{"compound": "amorphous InZnO_x (In/Zn = 1/2)", "system": "O atom (bonded to 1 In and 3 Zn; 3.18 Å from the defect) at an O vacancy holding two H (charge +2; as one H on metal and a hydroxyl; the missing O was bonded to 2 In and 2 Zn; nearest metals Zn at 1.9 Å, In at 2.0 Å, In at 2.3 Å, Zn at 3.0 Å and Zn at 3.5 Å)", "method": "HSE06 on r²SCAN geometries", "remark": "such values missed their lab check; a learned potential made the glass", "C_Q(¹⁷O) [MHz]": 2.00}
{"compound": "amorphous form of InGaZnO4", "system": "O atom (bonded to 1 In, 1 Ga and 1 Zn; to 2 In, 1 Ga and 1 Zn without the defect; 2.68 Å from the defect) at interstitial H (charge -1; as a hydroxyl; nearest metals In at 2.5 Å, Ga at 2.6 Å, Ga at 2.7 Å, In at 2.8 Å and Ga at 2.9 Å)", "method": "LAK on r²SCAN geometries", "remark": "such values missed their lab check; a learned potential made the glass; metals trap two of the electrons, and in HSE06 such forms are almost never as stable as charge +1", "C_Q(¹⁷O) [MHz]": 3.44}
{"compound": "amorphous form of In2O3", "system": "O atom (bonded to 4 In at 2.14 to 2.36 Å), defect-free, quenched sample 1", "method": "r²SCAN with semicore states", "remark": "such values missed their lab check; a learned potential made the glass", "C_Q(¹⁷O) [MHz]": -2.50}
{"compound": "amorphous GaZnO_x (Ga/Zn = 1/1)", "system": "O atom (bonded to 2 Ga and 1 Zn; 2.81 Å from the defect) at interstitial H (charge -1; as H on metal; nearest metals Zn at 1.6 Å, Ga at 2.2 Å, Ga at 2.4 Å, Ga at 2.9 Å and Ga at 3.0 Å)", "method": "HSE06 on r²SCAN geometries", "remark": "such values missed their lab check; a learned potential made the glass; usually not the lowest form at this charge", "C_Q(¹⁷O) [MHz]": 5.13}
{"compound": "amorphous InGaZnO_x (In/Ga/Zn molar ratio 10/1/1)", "system": "O atom (bonded to 3 In; to 4 In without the defect; 3.59 Å from the defect) at an O vacancy (charge 0; the missing O was bonded to 3 In; nearest metals In at 1.3 Å, In at 1.9 Å, In at 2.5 Å, In at 3.6 Å and In at 3.6 Å)", "method": "HSE06 on r²SCAN geometries", "remark": "such values missed their lab check; a learned potential made the glass; includes a lasting rearrangement of the glass", "C_Q(¹⁷O) [MHz]": 4.96}
{"compound": "amorphous In-Ga-Zn oxide (In:Ga:Zn = 3:1:2)", "system": "O atom (bonded to 3 In and 1 Ga at 2.10 to 2.36 Å), defect-free, quenched sample 4", "method": "DFT-r2SCAN", "remark": "such values missed their lab check; a learned potential made the glass", "C_Q(¹⁷O) [MHz]": -3.33, "asymmetry parameter η of the electric field gradient tensor": 0.50}
{"compound": "amorphous In-Ga-Zn oxide (In:Ga:Zn = 2:1:1)", "system": "O atom (bonded to 2 In and 2 Zn; 3.31 Å from the defect) at interstitial H (charge +1; as a hydroxyl; nearest metals Zn at 2.6 Å, In at 2.6 Å, In at 2.6 Å, Zn at 3.0 Å and Ga at 3.0 Å)", "method": "HSE06 on r²SCAN geometries", "remark": "such values missed their lab check; a learned potential made the glass", "C_Q(¹⁷O) [MHz]": 2.65}
{"compound": "amorphous InGaZnO_x (In/Ga/Zn molar ratio 1/4/1)", "system": "O atom (bonded to 4 Ga; 3.62 Å from the defect) at an O vacancy (charge 0; the missing O was bonded to 3 Ga; nearest metals Ga at 1.6 Å, Ga at 1.7 Å, Ga at 2.4 Å, Ga at 2.8 Å and Ga at 3.2 Å)", "method": "DFT-r2SCAN", "remark": "such values missed their lab check; a learned potential made the glass", "C_Q(¹⁷O) [MHz]": 2.83, "asymmetry parameter η of the electric field gradient tensor": 0.53}